Calculated properties

| crystal | space group | system | theory | remark | substitution energy E_sub [eV] |
|---|---|---|---|---|---|
| BaCaCu2Si2 | P-3m1 | Sb substituting for Si, 1 in 8 | hybrid DFT (HSE06) | doubtful: it includes the strain energy of another functional's geometry | -1.4 |
| Co2TiO4 (cobalt orthotitanate) | Imma, orthorhombic | Ta on the Ti site, 1 out of 4 | BLYP | not the ground state; doubtful: it includes the strain energy of another functional's geometry | 0.7 |